A substitutional Pb impurity at the Ti site in AlB2-type TiB2 (No. 191) (dopant: Pb, 25%) was studied in AM05, where its density of electronic states g(E) within roughly 0.4 eV on either side of the Fermi level equals 0.304 states/eV per atom.
Within r2SCAN+rVV10, orthorhombic intermetallic PdAg3 (No. 59) is found to have a density of electronic states g(E) within roughly 0.4 eV on either side of the Fermi level of 0.256 states/eV per atom.